Computed values

Compound & Space group & Theory & Mean atomic volume [Å³ per atom] \\
\hline
rhombohedral PtTl$_3$Rb$_3$O$_8$ & R$\bar{3}$m, No. 166 & r2SCAN & 17.2 \\
tetragonal Al$_2$NiCo & P4/mmm, No. 123 & r2SCAN & 11.7 \\
hexagonal In$_3$PdSr$_2$ & P6$_3$/mmc, No. 194 & r2SCAN & 26.1 \\
Tb5Dy3N8 & R-3m & r2SCAN & 14.8 \\
tetragonal KFr$_4$Br$_5$ & I4/m, No. 87 & r²SCAN+rVV10 & 46.9 \\
monoclinic PtSO$_4$ & Cc, No. 9 & r²SCAN+rVV10 & 13.7 \\
tetragonal Al$_2$BaSe$_4$ & P4/nbm, No. 125 & r²SCAN+rVV10 & 28.5 \\
trigonal ordered Mg$_{0.2}$Zn$_{0.8}$O & P3m1, No. 156 & r2SCAN & 11.8 \\
rhombohedral PbSiF$_6$ & R$\bar{3}$m, No. 166 & r2SCAN & 12.1 \\
monoclinic SnPbCa$_2$Cl$_8$ & P2/m, No. 10 & r²SCAN+rVV10 & 29.1 \\
orthorhombic GaPd$_2$La & Pnma, No. 62 & r2SCAN & 19.9 \\
Na2RaU2O7 & I4/mmm & r²SCAN+U & 16.0 \\
monoclinic Ga$_5$Ni$_2$Sc$_4$ & P2/m, No. 10 & r2SCAN & 17.1 \\
tetragonal Ga$_2$ZnAuY & I$\bar{4}$m2, No. 119 & r2SCAN & 18.7 \\
Hf3Cu2Au & P4mm & r2SCAN & 17.7 \\
tetragonal Bi$_2$Ca$_4$Sb & I$\bar{4}$2d, No. 122 & r²SCAN+rVV10 & 31.0 \\